Simulation summary

Compound; Symmetry; Functional; Cell volume per atom [Å³/atom]
tetragonal MnFe11Pt4Pd2Ni2; I4mm; r²SCAN; 13
rhombohedral Sc3S2; R-3c; r²SCAN+D3(BJ); 20